Compound	Space group	System	Functional	Result
EuHF₃	P2₁/m	-	r²SCAN	volume 11.9 Å³/atom
Cs2AgP	Cmcm	-	r²SCAN	volume 35.1 Å³/atom
KNiO₂	C2/m	gap: own, wavelength: 589, thickness: 500	r2SCAN+U	calculated height of the onset of absorption above the band gap 0.19 eV; calculated Kane energy of the transition across the least direct gap 0.02 eV; refractive index at 589 nm 3.28; birefringence at 589 nm 2.091
RbAuBr₄	P2₁/c	-	HSE06+D3	calculated band gap 2.51 eV
Li₂Cr₃OsO₈	R3̄m	-	r²SCAN	largest atomic moment 2.35 μB; magnetisation 0.00 T; lead of parallel spins over the best other order -78 meV per magnetic atom
LaMn₃Cr₄O₁₂	Im3̄	-	r²SCAN	energy of formation -2.52 eV/atom
IrTeBr	P42/mmc	-	r2SCAN+rVV10	density 8.31 g/cm³; cohesive energy 4.13 eV/atom; states at Fermi level 0.12 per eV per atom
BaCu₂O₄	I4₁/a	-	GGA-PBE	energy of formation -1.22 eV/atom